amorphous InGaZnO4, In atom (bonded to 5 O; 3.90 Å from the defect) at interstitial H (charge -1; as a hydroxyl; nearest metals Zn at 2.3 Å, Ga at 2.3 Å, Ga at 2.5 Å, Ga at 2.6 Å and Zn at 2.9 Å) | r2SCAN (remark: such values missed their lab check, which had only other elements; a learned potential made the glass; it may ionize in a larger cell; metals trap two of the electrons, and in HSE06 such forms are almost never as stable as charge +1) | ¹¹⁵In quadrupolar coupling constant C_Q 299 MHz | electric field gradient asymmetry parameter 0.63